KGaPo2 (I4/mcm) by HSE06 -> formation energy from the elements -0.65 eV per atom
NaBrCl2 (R-3m, no. 166) by LDA -> formation energy from the elements -1.05 eV per atom